First-principles data

We ran r2SCAN on BaPdSi3 in #107 and found that its imaginary part of the dielectric constant due to interband transitions at 0.5 eV is 58, its imaginary part of the dielectric constant due to interband transitions at 0.75 eV is 39, its imaginary part of the dielectric constant due to interband transitions at 1 eV is 36, its imaginary part of the dielectric constant due to interband transitions at 1.25 eV is 22, its imaginary part of the dielectric constant due to interband transitions at 1.5 eV is 13 and its imaginary part of the dielectric constant due to interband transitions at 2 eV is 12. We ran r2SCAN on MgAg4Ga4 in C2/m and found that its imaginary part of the dielectric constant due to interband transitions at 0.5 eV is 113, its imaginary part of the dielectric constant due to interband transitions at 0.75 eV is 71, its imaginary part of the dielectric constant due to interband transitions at 1 eV is 56, its imaginary part of the dielectric constant due to interband transitions at 1.25 eV is 42, its imaginary part of the dielectric constant due to interband transitions at 1.5 eV is 27 and its imaginary part of the dielectric constant due to interband transitions at 2 eV is 15. When Ca4Mg5Sr in #123 is calculated with r2SCAN, the imaginary part of the dielectric constant due to interband transitions at 3 eV is 5.0 and the imaginary part of the dielectric constant due to interband transitions at 5 eV is 1.8. When Ga9Mg3Zn2 in #71 is calculated with r2SCAN, the imaginary part of the dielectric constant due to interband transitions at 3 eV is 15 and the imaginary part of the dielectric constant due to interband transitions at 5 eV is 2.7. We ran r2SCAN on Ge3LaZn4 in #123 and found that its imaginary part of the dielectric constant due to interband transitions at 3 eV is 18 and its imaginary part of the dielectric constant due to interband transitions at 5 eV is 7.5. When La3Pd8Zn in #160 is calculated with r2SCAN, the imaginary part of the dielectric constant due to interband transitions at 3 eV is 15 and the imaginary part of the dielectric constant due to interband transitions at 5 eV is 8.9. When Ag3Mg6Sr2 in #189 is calculated with r2SCAN, the imaginary part of the dielectric constant due to interband transitions at 0.5 eV is 77, the imaginary part of the dielectric constant due to interband transitions at 0.75 eV is 51, the imaginary part of the dielectric constant due to interband transitions at 1 eV is 36, the imaginary part of the dielectric constant due to interband transitions at 1.25 eV is 19, the imaginary part of the dielectric constant due to interband transitions at 1.5 eV is 14 and the imaginary part of the dielectric constant due to interband transitions at 2 eV is 6.4. When Ga2RhSc in #63 is calculated with r2SCAN, the imaginary part of the dielectric constant due to interband transitions at 0.5 eV is 49, the imaginary part of the dielectric constant due to interband transitions at 0.75 eV is 39, the imaginary part of the dielectric constant due to interband transitions at 1 eV is 27, the imaginary part of the dielectric constant due to interband transitions at 1.25 eV is 18, the imaginary part of the dielectric constant due to interband transitions at 1.5 eV is 19 and the imaginary part of the dielectric constant due to interband transitions at 2 eV is 13. When As6Ca3HfSc2 in #12 is calculated with r2SCAN, the imaginary part of the dielectric constant due to interband transitions at 0.5 eV is 9.4, the imaginary part of the dielectric constant due to interband transitions at 0.75 eV is 20, the imaginary part of the dielectric constant due to interband transitions at 1 eV is 14, the imaginary part of the dielectric constant due to interband transitions at 1.25 eV is 6.9, the imaginary part of the dielectric constant due to interband transitions at 1.5 eV is 11 and the imaginary part of the dielectric constant due to interband transitions at 2 eV is 9.6. We ran r2SCAN on Sr2RhPtIn4 in Amm2 and found that its imaginary part of the dielectric constant due to interband transitions at 3 eV is 11 and its imaginary part of the dielectric constant due to interband transitions at 5 eV is 4.4. When In2Pt2Y in #129 is calculated with r2SCAN, the imaginary part of the dielectric constant due to interband transitions at 3 eV is 10 and the imaginary part of the dielectric constant due to interband transitions at 5 eV is 7.2. When B2CoRuY in #119 is calculated with r2SCAN, the imaginary part of the dielectric constant due to interband transitions at 0.5 eV is 85, the imaginary part of the dielectric constant due to interband transitions at 0.75 eV is 37, the imaginary part of the dielectric constant due to interband transitions at 1 eV is 17, the imaginary part of the dielectric constant due to interband transitions at 1.25 eV is 18, the imaginary part of the dielectric constant due to interband transitions at 1.5 eV is 19 and the imaginary part of the dielectric constant due to interband transitions at 2 eV is 13.